DFT results

Calculations on the formation of C* and OH* from CH* and O* on the Mo(321) facet with RPBE//rev-vdW-DF2 (remark: not checked against measurements) yield a Δ_rE for separately adsorbed species of 0.46 eV. Calculations on the Ni(CH2CHCH2)* + H* → Ni* + CH3CHCH2* step on the Si-terminated (111) facet of NiSi2 with r²SCAN+rVV10//rev-vdW-DF2 (remark: this method puts whole depositions too far uphill) yield a Δ_rE for separately adsorbed species of 0.24 eV. With rev-vdW-DF2, we obtain for the reaction Ru(Me-amd)* + O* → Ru(CH3NC(CH3)NCH2)* + OH* on Ru(10-15) (Me-amd: N,N'-dimethylacetamidinate) (remark: this method puts whole depositions too far uphill) a Δ_rE for separately adsorbed species of 0.11 eV. Calculations on the etch step SF4(g) → F (on 2 Sr) + F (on 3 Sr and 1 Ti) + SF2 (on 2 O and 2 Sr) (SF4 breaking its S-F bond) on adsorbate-free, SrO-terminated (001) slab of tetragonal SrTiO3 (lateral cell area of 1.21 nm²) with rev-vdW-DF2//r²SCAN+rVV10 (remark: not checked against measurements) yield a reaction energy from the separated reactants to the product of -4.64 eV. With ωB97M-V//r²SCAN+rVV10, we obtain for the reaction O-H* + Si(nBu)(OH)3 → O-Si(nBu)(OH)2* + H2O (Si(nBu)(OH)3 = butyltrihydroxysilane) on amorphous SiO2 film surface with an areal OH density of 4.1/nm² (lateral cell area: 1.45 nm²) (remark: not checked against measurements; one patch of a glass that a learned potential made; the slab has a lower form) a reaction energy from the separated reactants to the adsorbed products of -1.46 eV, an overall energy change of reaction from isolated reactants to isolated products of -0.89 eV, an energy of the separated products relative to the separated reactants, with surface annealing of -1.03 eV and a byproduct desorption energy, E_des of 0.57 eV. With RPBE//rev-vdW-DF2, we obtain for the surface reaction CH3CH2CHCH2_ads → CH3CHCHCH2_ads + H_ads on single-crystal Ir(211) (remark: not checked against measurements) a Δ_rE for separately adsorbed species of -0.80 eV. With optB88-vdW//r²SCAN+rVV10, we obtain for the reaction Mo(CO)6 → Mo(CO)5* + CO* at a full inhibitor layer of N,N-dimethylaniline (bound by PhNMe2 → C8H10N* + ½ H2; 2.0 per nm²), less one molecule per cell, on clean tungsten (110) surface (lateral cell area: 1.48 nm²) (remark: not checked against measurements; other bonds change too) a reaction energy from the separated reactants to the adsorbed products of -4.61 eV. With optB88-vdW//rev-vdW-DF2, we obtain for SiClCH3(a) → SiCH3(a) + Cl(a) on the (110) face of CsCl-prototype RuSi terminated by both Ru and Si (remark: not checked against measurements) a Δ_rE for separately adsorbed species of 0.55 eV.